First-principles data

When monoclinic Si2GeS6 (space group C2) is calculated with r2SCAN meta-GGA (remark: doubtful: it includes the strain energy of another functional's geometry), the mixing energy relative to SiS2 and GeS2 in the P3221 structure is -0.611 meV per atom.